First-principles data

Q: What does r2SCAN, static, by perturbation theory give for Zn(C2H5N5)(CO3) (Pna2_1, no. 33)?
A: The powder-averaged static d is 0.612 pm/V and the largest static d for like polarisations is 0.91 pm/V.